DFT results

r2SCAN+rVV10 gives YHBrI in P63mc a theoretical E_gap of 3.48 eV.